Calculated properties

N12 gives ordered PbSnSe₀.₅S₁.₅ (space group Cmmm) (+1% axial strain in the [001] direction) a calculated electronic band gap of 0.0 eV.

WC gives ZrVCu2Pb4 (space group P4mm) (remark: doubtful: it includes the strain energy of another functional's geometry) an enthalpy of formation of 0.2 eV/atom.

AM05 gives Cu₂CoSn (space group F4̄3m) a calculated electronic band gap of 0.0 eV.

r²SCAN predicts that ZnSiSe (space group P3m1) has an enthalpy of formation of 0.1 eV/atom.

SevenNet-0 (machine-learned potential) gives Co₈Pd₃ (space group C2/m) a compression modulus of 172 GPa.

r²SCAN predicts that Ca₂LaAg₂Al₇ (space group R3̄m) has an average DOS within approximately ±0.4 eV of the Fermi level of 0.383 states/eV per atom.

SG4 gives Ru₄AgGa₅ (space group P4/mmm) an enthalpy of formation of -0.3 eV/atom.

r²SCAN predicts that MgCu₂SiSe₄ (space group Pmn2₁) (+3% biaxial strain parallel to (010)) (remark: doubtful) has a harmonic average of the effective mass of holes over crystal directions of 0.809 m0.

r²SCAN predicts that YPdSn₂ (space group P4/nmm) has an average DOS within approximately ±0.2 eV of the Fermi level of 0.490 states/eV per atom.

r²SCAN predicts that YRu₃AlSn (space group P6₃/mmc) has a cell volume per atom of 18 Å^3/atom.

GGA-PBEsol predicts that Sc₇Fe₂Te₂ (space group Imm2) has a net magnetic moment μ of 0.1 Bohr magnetons per atom.

GGA-PBEsol gives Hf₂Ti₃CN₄ (space group I4mm) (-2% biaxial strain parallel to (110)) an a of 3.066 Å, a lattice constant c of 21.40 Å, a calculated density of 9.393 g/cc, a mean distance to the closest neighbouring atom of 2.075 Å, a shortest center-to-vertex distance in the C coordination polyhedron of 2.053 Å and a d_max from C to its first coordination shell of 2.198 Å.

optB88-vdW predicts that IrNi₆AgAl₈ (space group Cmmm) (remark: doubtful: it includes the strain energy of another functional's geometry) has an enthalpy of formation of -0.6 eV/atom.

evGW0@r2SCAN gives SrAg₂Te₂ (space group P3̄m1) a calculated direct band gap of 1.816 eV.

PET-OMat-S (machine-learned potential) gives NbIr (space group Pnma) a G_Hill of 61.27 GPa, a VRH-averaged elastic modulus E of 169.3 GPa, a VRH Poisson's ratio of 0.382, a polycrystalline longitudinal sound velocity of 4.715 km s⁻¹, a S-wave velocity of the polycrystalline material of 2.062 km s⁻¹ and an elastic Debye temperature θD of 272.7 K. In experiments on NbIr (L1_0, P4/mmm), the Young's modulus is 268 GPa.

rVV10 predicts that HfRh₄In₂Si (space group P4/mmm) has an average DOS within approximately ±0.2 eV of the Fermi level of 0.501 states/eV per atom.